First-principles data

crystal & space group & system & functional & remark & result & experiment \\
\hline
Ga2AlN3 & P-3m1 & - & PBEsol & - & calculated density 6.383 g/cc; average nearest-neighbour interatomic distance 2.072 Å; lattice parameter a 2.945 Å; c-axis length 7.218 Å; average of the 6 shortest interatomic distances from the Ga site 2.101 Å & - \\
YScCd & I4mm & - & HSE06 & without LO-TO splitting & highest optical phonon frequency at Γ 166 cm^-1 & - \\
Nb3SeS8 & C2/m & - & r²SCAN+D3(BJ) & - & V/N 19.9 A^3/atom & - \\
PdSnSb2 & Cmmm & - & HISS & - & DOS near EF (about ±0.2 eV) 0.394 states/eV per atom; mean Fermi speed 8.681 10⁵ m/s & - \\
TiRh5 & Cmmm & +2% uniaxial strain along [001] & optB88-vdW & - & V/N 14.3 A^3/atom & - \\
Y2SSe2 & Immm & - & WC & - & E_form -1.98 eV atom⁻¹ & - \\
SrZrSi2O7 & Cmcm & - & vdW-DF-cx & - & directionally averaged hole effective mass (harmonic mean) 3.528 m_e & - \\
KAsF4 & C2 & +1.5% biaxial strain in the (001) plane, other dimensions held & r2SCAN & without LO-TO splitting & highest optical phonon frequency at Γ 620 cm^-1 & - \\
RbKZn2Bi2 & P-3m1 & - & PBEsol & - & incompressibility 24 GPa & - \\
HfZr2Ni3 & P4/mmm & - & HSEsol & - & DOS near EF (about ±0.4 eV) 0.762 states/eV per atom & - \\
ZrAuIn & P6_3mc & - & vdW-DF3-opt2 & - & E_form -0.46 eV atom⁻¹ & - \\
In3Li & Pm-3m & lattice fixed to that of In3Ga & r2SCAN & - & electron mean free path (EMFP) at 300 K 7.386 nm & - \\
NbPtCu4 & F-43m & (110) biaxial strain, ε∥ = +1.6%, ε⊥ = 0 & MACE-MPA-0 (machine-learned potential) & - & E(ε) − E(0) 8.639 meV atom⁻¹; mean biaxial stress (tension positive) 6.264 GPa & - \\
InAl2P2As & I-4m2 & - & SG4 & without LO-TO splitting & highest optical phonon frequency at Γ 419 cm^-1 & - \\
Ag4Au4Ge & I4/mmm & - & MACE-MPA-0 (machine-learned potential) & - & V/N 18.0 A^3/atom & - \\
Sn2SiC & P3m1 & -1% uniaxial strain along [0001] & r2SCAN & - & lattice parameter a 3.897 Å; c-axis length 6.479 Å; calculated density 5.407 g/cc; average nearest-neighbour interatomic distance 2.308 Å; shortest C nearest-neighbour distance 2.205 Å; maximum distance from C to its first-shell neighbors 2.335 Å & - \\
Zn4As2IBr & I-4 & (100) biaxial strain, ε = +0.8% & PBEsol & without LO-TO splitting & highest optical phonon frequency at Γ 292 cm^-1 & - \\
TiSi2C3 & P3m1 & at 5 GPa & SCAN & - & V/N 10.9 A^3/atom & - \\
RbLiCl2 & Cmcm & - & LDA & - & E_form -2.07 eV atom⁻¹ & - \\
aluminum arsenate & F-43m & - & PET-OMAD-S (machine-learned potential) & - & GH 28.79 GPa; Young's modulus E in the Hill approximation 79.12 GPa; elastic stiffness c11 124.5 GPa; elastic stiffness c12 95.20 GPa; elastic stiffness c44 45.18 GPa; VRH Poisson's ratio 0.374 & - \\
CsAgAsCl6 & C2 & - & LDA & doubtful: the average over energy may be far from the value at the Fermi level itself, and can even change the other way & DOS near EF (about ±0.2 eV) 0.574 states/eV per atom & - \\
In2Ga2AsP3 & Pm & - & SOGGA & - & E_form -0.23 eV atom⁻¹ & - \\
arsenic selenide & C2/m & -0.5% uniaxial strain parallel to [010] & PBE0 & - & calculated minimum vertical band gap 1.695 eV & unstrained As2Se3 (phase not stated): smallest direct gap = 2.0 eV (single crystal, 300 K, optical absorption) \\
Te2Se & P63mc & - & HSE06+D3 & - & lowest q = 0 optical phonon frequency ν_opt (minus sign if imaginary) 15.75 cm^-1 & - \\